vitreous Si4O5N2, one NH3 molecule, site of lowest insertion energy in one supercell, nearest atom of the unperturbed glass 2.41 Å from its center, tightest contact H–O 1.53 Å, thermal motion neglected | r2SCAN+rVV10 (remark: a learned potential made the glass; bonds of the glass change) | harmonic wavenumber of the guest with the glass held still (highest mode): 3450 cm-1 | harmonic wavenumber of the guest with the glass held still (2nd highest mode): 3230 cm-1 | harmonic wavenumber of the guest with the glass held still (3rd highest mode): 2910 cm-1 | harmonic wavenumber of the guest with the glass held still (4th highest mode): 1640 cm-1 | harmonic wavenumber of the guest with the glass held still (5th highest mode): 1590 cm-1 | harmonic wavenumber of the guest with the glass held still (6th highest mode): 1420 cm-1
Zn single atom + V_S(top) + V_S(bottom), nearest pair, in free-standing 1T-SnS2 monolayer, relaxed adsorbed position, 46 atoms per periodic cell of the sheet | HSE06+rVV10 on r2SCAN+rVV10 geometries | highest filled level relative to the vacuum (on the atom's side): -6.21 eV | lowest empty level relative to the vacuum (on the atom's side): -4.79 eV